Simulation summary

compound  space group  system  theory  remark  result
MnLiCl₆  C2/m  on the lattice of LiTcCl6  rVV10  -  average nearest-neighbour interatomic distance 2.309 Å; average nearest-neighbor distance at the 6-coordinate Mn site 2.289 Å
Au₂MoMg  P4/mmm  on the lattice of MgMoIr2  PBEsol  -  average nearest-neighbour interatomic distance 2.699 Å; average nearest-neighbor distance at the 12-coordinate Au site 2.757 Å
AlNb₂C  R3m  on the lattice of Nb2GaC  r2SCAN  -  average nearest-neighbour interatomic distance 2.341 Å; average nearest-neighbor distance at the 13-coordinate Al site 3.013 Å
Ag₄Rh  I4/m  +2.4% uniaxial strain along [001], other dimensions held  r2SCAN  -  average nearest-neighbour interatomic distance 2.829 Å; distance from rhodium to the closest atom in its first coordination shell 2.843 Å; maximum distance from Rh to its first-shell neighbors 2.887 Å
Bi₄PtPd₃Sc₄  P4̄3m  on the lattice of Gd4Pd3PtBi4  PBEsol  -  average nearest-neighbour interatomic distance 2.858 Å; average nearest-neighbor distance at the 4-coordinate Sc site 2.889 Å
Ti₃S₂Se₄  P3m1  on the lattice of Zr3S2Se4  r2SCAN+D3(BJ)  -  average nearest-neighbour interatomic distance 2.552 Å; average nearest-neighbor distance at the 6-coordinate Ti site 2.569 Å
Al₂InBN₄  P4̄2m  +3.6% uniaxial strain along [001], other dimensions held  r2SCAN  -  average nearest-neighbour interatomic distance 1.801 Å; distance from nitrogen to the closest atom in its first coordination shell 1.687 Å; maximum distance from N to its first-shell neighbors 1.687 Å
Al₂GaN₃  P3̄m1  +2% uniaxial strain along [11-20], other dimensions held  r2SCAN  -  average nearest-neighbour interatomic distance 2.039 Å; distance from gallium to the closest atom in its first coordination shell 2.090 Å; maximum distance from Ga to its first-shell neighbors 2.106 Å
MoRu4Co  R3  +1.6% biaxial strain in the (0001) plane, other dimensions held  r2SCAN  -  average nearest-neighbour interatomic distance 2.616 Å; distance from cobalt to the closest atom in its first coordination shell 2.610 Å; maximum distance from Co to its first-shell neighbors 2.735 Å
InAu₆  P4/mmm  on the lattice of Au6Ag  r2SCAN  -  average nearest-neighbour interatomic distance 2.795 Å; average nearest-neighbor distance at the 12-coordinate In site 2.915 Å
Sn₂V₆O  P3̄m1  on the lattice of Ti6Sn2O  r2SCAN  -  average nearest-neighbour interatomic distance 2.265 Å; average first-shell bond length around the V site 2.069 Å
wurtzite InN  P6₃mc  +3% shear strain between [1-100] and [0001]  r2SCAN  -  average nearest-neighbour interatomic distance 2.161 Å; distance from indium to the closest atom in its first coordination shell 2.161 Å; maximum distance from In to its first-shell neighbors 2.173 Å
tetragonal TiPbO₃  P4mm  +4.5% biaxial strain in the (110) plane, other dimensions held  r2SCAN  -  average nearest-neighbour interatomic distance 2.002 Å; distance from lead to the closest atom in its first coordination shell 2.487 Å; maximum distance from Pb to its first-shell neighbors 2.983 Å
InHf₂S  R3m  on the lattice of Ti2InS  r2SCAN  -  average nearest-neighbour interatomic distance 2.537 Å; average nearest-neighbor distance at the 3-coordinate Hf site 2.415 Å
GeSi2  I-4m2  -3% biaxial strain in the (001) plane, other dimensions held  r2SCAN  -  average nearest-neighbour interatomic distance 2.331 Å; distance from germanium to the closest atom in its first coordination shell 2.345 Å; maximum distance from Ge to its first-shell neighbors 2.350 Å
SnPbS₃  C2/m  on the lattice of BaSnS3  HSE06  -  average nearest-neighbour interatomic distance 2.549 Å; average nearest-neighbor distance at the 9-coordinate Pb site 3.311 Å
GaAlNi  Amm2  on the lattice of NiZnGa  r2SCAN  -  average nearest-neighbour interatomic distance 2.448 Å; average nearest-neighbor distance at the 10-coordinate Al site 2.629 Å
NbTi₃C₂N₂  P4mm  on the lattice of Ti3VC2N2  r2SCAN  -  average nearest-neighbour interatomic distance 2.086 Å; average nearest-neighbor distance at the 6-coordinate Nb site 2.138 Å
MgCd2SnO4  R3m  on the lattice of MgCd2ZnO4  r2SCAN  -  average nearest-neighbour interatomic distance 2.041 Å; average nearest-neighbor distance at the 4-coordinate Sn site 2.207 Å
Sc₃Se₂S  Immm  +2% uniaxial strain along [001], other dimensions held  r2SCAN  -  average nearest-neighbour interatomic distance 2.614 Å; distance from selenium to the closest atom in its first coordination shell 2.689 Å; maximum distance from Se to its first-shell neighbors 2.887 Å
Sn₂Co  Fm3̄m  +1% biaxial strain in the (001) plane, other dimensions held  r2SCAN  -  average nearest-neighbour interatomic distance 2.677 Å; distance from tin to the closest atom in its first coordination shell 2.677 Å; maximum distance from Sn to its first-shell neighbors 2.677 Å
Ni₃Ti₂  C2/m  on the lattice of Ti2Au3  r2SCAN  -  average nearest-neighbour interatomic distance 2.469 Å; average nearest-neighbor distance at the 12-coordinate Ni site 2.949 Å
Al₂GaB₂N₅  R3m  -2.25% biaxial strain in the (0001) plane, other dimensions held  PBEsol  -  average nearest-neighbour interatomic distance 1.672 Å; distance from nitrogen to the closest atom in its first coordination shell 1.497 Å; maximum distance from N to its first-shell neighbors 1.916 Å
C40 VSi₂  -  +2.4% uniaxial strain along [11-20], other dimensions held  r2SCAN  -  average nearest-neighbour interatomic distance 2.478 Å; distance from silicon to the closest atom in its first coordination shell 2.465 Å; maximum distance from Si to its first-shell neighbors 2.703 Å
TaAlSr₂O₆  Fm3̄m  on the lattice of Ba2AlTaO6  r2SCAN  -  average nearest-neighbour interatomic distance 2.147 Å; average nearest-neighbor distance at the 12-coordinate Sr site 2.819 Å
MoHfTi₂C₄  P2/m  on the lattice of Ti2WMoC4  r2SCAN  -  average nearest-neighbour interatomic distance 2.146 Å; average nearest-neighbor distance at the 6-coordinate Hf site 2.210 Å
CdSiS3  R-3  on the lattice of ZnSiS3  HSE06+D3  -  average nearest-neighbour interatomic distance 2.305 Å; average nearest-neighbor distance at the 3-coordinate Cd site 2.497 Å
NiPd₂RuGe₂  P4̄m2  +1.5% uniaxial strain along [001], other dimensions held  r2SCAN  -  average nearest-neighbour interatomic distance 2.445 Å; distance from ruthenium to the closest atom in its first coordination shell 2.433 Å; maximum distance from Ru to its first-shell neighbors 2.600 Å
InGaSSe  R3m  -3% biaxial strain in the (0001) plane, other dimensions held  r2SCAN+D3(BJ)  -  average nearest-neighbour interatomic distance 2.463 Å; distance from selenium to the closest atom in its first coordination shell 2.572 Å; maximum distance from Se to its first-shell neighbors 2.572 Å
WVNb  P3̄m1  +5.4% shear strain between [0001] and [1-100]  r2SCAN  -  average nearest-neighbour interatomic distance 2.680 Å; distance from niobium to the closest atom in its first coordination shell 2.667 Å; maximum distance from Nb to its first-shell neighbors 3.228 Å
GaCl3  P-1  at 3 GPa  r2SCAN+D3(BJ)  doubtful  average nearest-neighbour interatomic distance 2.142 Å; distance from gallium to the closest atom in its first coordination shell 2.099 Å; maximum distance from Ga to its first-shell neighbors 2.362 Å
V₃WC₄  P6̄m2  on the lattice of WMo3C4  r2SCAN  -  average nearest-neighbour interatomic distance 2.179 Å; average nearest-neighbor distance at the 6-coordinate V site 2.193 Å